Calculated properties

Compound	Functional	Shortest bond from adsorbate C to surface Co [Å]	Shortest bond from adsorbate O to surface Co [Å]	Longest C-C bond length within the adsorbate [Å]	C-O bond length within the adsorbate [Å]
CH3CH2C(O)CHCHCHCH* on Co(0001)	rev-vdW-DF2	1.92	2.01	1.52	1.35